First-principles data

| Compound | Space group | Theory | ΔHf [eV per atom] |
|---|---|---|---|
| tin zinc oxide Sn2Zn3O5 | Imm2 | SevenNet-l3i5 (machine-learned potential) | -1.18 |
| rubidium potassium cobalt oxide Rb2KCo2O4 | Fdd2 | PBE+U | -1.42 |